First-principles data

| crystal | symmetry | system | theory | electronic density of states near the Fermi level (within about 0.2 eV) [states/eV per atom] | degree of spin polarisation around E_F [%] | largest single-site spin moment (m_max) [μB] |
|---|---|---|---|---|---|---|
| Co2CuAl | Pmmm, no. 47 | constrained to the Ta2CuAl lattice | revPBE | 1.158 | -62.67 | 1.534 |
| FeNiB2 | I-4m2, no. 119 | - | r²SCAN | 0.462 | 14.76 | 1.630 |